DFT results

Formula & Symmetry & Case & Method & Result \\
\hline
VCr4Al & F-43m & - & PBEsol & near-Fermi-level density of states (DOS, window half-width ≈ 0.4 eV) 0.603 states/eV per atom \\
Fe3Ge & Fm-3m & (110) surface, 8.0 Å film & PBEsol & WF 4.8 eV \\
GeAsSe & - & tellurium atom occupying an arsenic lattice site (TeAs) in a sheet, 1 in 12 & LDA & theoretical largest gap near E$_{F}$ 0.416 eV; theoretical energy of the lowest unoccupied state relative to the highest occupied state 0.000 eV \\
Hf$_{4}$Ni$_{7}$PdSn$_{4}$ & P$\bar{4}$3m & - & PBEsol & polycrystalline longitudinal elastic wave velocity v$_{l}$ 4.546 km/s; transverse sound velocity v$_{t}$ of the polycrystalline aggregate 2.124 km/s; Θ$_{D}$ (elastic) 287.2 K \\
Pd$_{3}$ZnIn$_{2}$ & P4/mmm & (101) slab, 9.0 Å film & PBEsol & near-Fermi-level density of states (DOS, window half-width ≈ 0.2 eV) 0.427 states/eV per atom \\
SnS$_{2}$ & R$\bar{3}$m & nanosheet, 2 layers & PBEsol+D3(BJ) & CBM effective mass 0.36 m_e \\
Ti5Ge & C2/m & Ta substituting for Ti (site 1 of 3), 1 in 30 & r2SCAN & near-Fermi-level density of states (DOS, window half-width ≈ 0.4 eV) 1.122 states/eV per atom \\
HfTa$_{2}$N & P4/nmm & (100) slab, 9.8 Å film & r2SCAN & near-Fermi-level density of states (DOS, window half-width ≈ 0.2 eV) 0.714 states/eV per atom \\